Computed values

wurtzite ZnS with Ca on 25% of the cation sites, stress-free, one quasi-random Zn36Ca12S48 cell, uniform polarization reversal through the layered hexagonal structure
functional: DFT-LDA
remark: not checked against measurements
polarization reversal barrier: 197.7 meV per formula unit
energy of the switched state referenced to the as-built state, dopants staying on the same sites: 7.6 meV per formula unit
switched charge density along c divided by two (P_s): 55.9 μC/cm2